Computed values

At the r²SCAN level, NiGe (nickel monogermanide) [P6/mmm] shows a lattice constant a of 4.960 Å, a lattice constant c of 3.915 Å, a density of 7.842 g/cm³, a mean distance to the nearest neighbour of 2.435 Å and a shortest distance between two atoms of 2.425 Å.